crystal  space group  system  functional  remark  result
amorphous SiO2 surface at a coverage of 4.1 OH per nm²  -  O atom (in C7H8OSi; bonded to C and Si; accepting an H bond from O) of the adsorbed product of the step O-H* + O-SiPh(OMe)2* → (O)2SiPh(OMe)* + MeOH (earlier: SiPh(OMe)3 binds at O-H and loses OMe as MeOH), adsorbate coverage of 0.69 per nm²  PBEsol ΔSCF on r2SCAN+rVV10 geometries  not checked against measurements; one small patch, and a learned potential made the glass; the surface is metastable, as it has a lower form; the product may have lower forms  core-level O 1s binding-energy shift (relative to O bonded to C and Si in gaseous SiPh(OMe)3) 0.49 eV
HfO2(001) (monoclinic, aminated, 3.8 bridging NH2 + 3.8 bridging OH per nm²)  -  O atom (bonded to C, and to 2 Hf of the surface) of intact adsorbed acetic acid, adsorbate coverage of 0.95 per nm²  HSE06 ΔSCF on r2SCAN+rVV10 geometries  not checked against measurements; the surface is metastable, as it has a lower form; at best metastable, as a reacted form is lower; a bond of the surface opens  O 1s binding energy shift relative to O bonded to C in gas-phase AcOH -2.26 eV
amorphous InGaZnO4 surface at a coverage of 6.9 OH per nm²  -  O atom (bonded to Mo; accepting an H bond from O) of intact adsorbed MoO2Cl2, adsorbate coverage of 0.86 per nm²  r2SCAN ΔSCF on r2SCAN+rVV10 geometries  not checked against measurements; one small patch, and a learned potential made the glass; the surface is metastable, as it has a lower form; partly dissociated, with a bond stretched by over 18%; at best metastable, as a reacted form is lower; a bond of the surface opens  O 1s binding energy shift relative to O bonded to Mo in gas-phase MoO2Cl2 -2.74 eV; initial-state part of BE(O 1s) − BE(1s of Mo-bonded O in MoO2Cl2 gas) -1.23 eV; final-state component ΔE_final of the O 1s shift from O bonded to Mo in MoO2Cl2 gas -1.51 eV
N2OSi2  No. 36  Ge-on-Si substitution (Ge_Si), charge 0, atom: O with 1 Si at 1.62 Å and 1 Ge at 1.75 Å, 1.8 Å from the defect  r2SCAN ΔSCF  such values missed their lab check  O 1s core-level shift relative to the perfect crystal -0.36 eV; initial-state O 1s binding-energy shift with respect to the pristine crystal -0.02 eV; screening contribution to the O 1s binding-energy shift with respect to the pristine crystal -0.34 eV
corundum (Al2O3)  -  Ta interstitial (Ta_i), charge +3, atom: O with 2 Al at 1.80 to 1.82 Å and 1 Ta at 1.90 Å, 1.9 Å from the defect  PBEsol ΔSCF on r2SCAN geometries  such values missed their lab check  O 1s core-level shift relative to the perfect crystal 0.91 eV
bare C54-TiSi2(001)  -  O atom (bonded to Mo, and to Si and Ti of the surface) of intact adsorbed MoO2Cl2, coverage 0.64 per nm²  PBEsol ΔSCF on r2SCAN+rVV10 geometries  not checked against measurements; the thin slab distorts; the surface is metastable, as it has a lower form; partly dissociated, with a bond stretched by over 18%; at best metastable, as a reacted form is lower  ΔEB(O 1s) relative to Mo-bonded O in MoO2Cl2 gas with the surface's pre-adsorption work function added -4.38 eV
amorphous In-Zn oxide (In:Zn = 5:1)  -  O atom (of a hydroxyl; neighbours In at 2.14 Å (which has 5 O), In at 2.22 Å (6 O), In at 2.33 Å (5 O); H at 1.001 Å; 1.0 Å from the defect) at interstitial H (charge +1; as a hydroxyl; nearest metals In at 2.5 Å, In at 2.6 Å, In at 2.7 Å, In at 2.9 Å and In at 3.0 Å)  HSE06 ΔSCF on r2SCAN geometries  a learned potential made the glass; without the cell's charged background, about 0.2 eV higher per unit of positive charge  XPS chemical shift ΔEb of the O 1s level relative to its mean in the defect-free film 1.84 eV
SiO2 on Si(001) under 1.5% biaxial tension  -  O atom (bonded to 2 Si at 1.61 to 1.62 Å with an angle of 157°; 4.6 Å into the amorphous SiO2 from the interface) in a stack  PBEsol ΔSCF on HSE06 geometries  atoms' shifts narrowly missed their lab check; one small model of the interface  core-level shift (CLS) of O 1s from its mean binding energy at interior sites of the amorphous SiO2 0.10 eV; initial-state (IS) term of the O 1s core-level shift (CLS) with the mean line inside the amorphous SiO2 taken as zero 0.18 eV; O 1s final-state shift vs. the mean BE inside the a-SiO2 layer -0.08 eV
amorphous HfO2 on amorphous Al2O3  -  O atom (bonded to 3 Hf at 2.03 to 2.19 Å; 4.9 Å from the defect's centre; 4.1 Å into the amorphous HfO2 from the interface) at an O vacancy (charge 0; 0.3 Å into the amorphous Al2O3 from the interface) in a stack  HSE06 ΔSCF  atoms' shifts narrowly missed their lab check; one small model of the interface  O 1s CLS vs. the same atom with the defect absent 0.01 eV
amorphous HfO2 and amorphous SiO2 between TiN(001) electrodes with 1.7 more O per nm²  -  O atom (bonded to 1 Ti at 2.06 Å, 2 Hf at 2.14 to 2.21 Å and 1 La at 2.48 Å; bonded to the added La; 2.1 Å into the amorphous HfO2 from the electrode's outer plane) at La on Hf's site (2.9 Å into the amorphous HfO2 from the electrode's outer plane) in a stack  r2SCAN ΔSCF  atoms' shifts narrowly missed their lab check; one small model of the interface; includes a wider rearrangement of the stack  O 1s CLS vs. the same atom with the defect absent -0.44 eV
amorphous HfO2 sandwiched between TiN(001) electrodes with 5.2 additional O atoms/nm²  -  O atom (bonded to 1 B at 1.38 Å and 2 Hf at 2.15 to 2.26 Å; bonded to the added B; 3.5 Å into the amorphous HfO2 from the electrode's outer plane) at interstitial B (2.4 Å into the amorphous HfO2 from the electrode's outer plane) in a stack  PBEsol ΔSCF on r2SCAN geometries  atoms' shifts narrowly missed their lab check; one small model of the interface; the stack has a lower, rebuilt form; includes a wider rearrangement of the stack  O 1s CLS vs. the same atom with the defect absent 1.28 eV; O 1s chemical shift due to initial-state effects, relative to the same atom in the defect-free system 0.82 eV; ΔEB^final(O 1s), screening term only, vs. the same atom without the defect 0.46 eV
amorphous oxide of In and Ga in the atomic ratio 1:2  -  O atom (neighbours Ga at 1.85 Å (which has 5 O), Ga at 1.85 Å (4 O), Ga at 1.98 Å (5 O)), defect-free, melt-quenched sample 2  r2SCAN ΔSCF  not checked against measurements; a learned potential made the glass  XPS chemical shift ΔEb of the O 1s level relative to its mean in the defect-free film 0.25 eV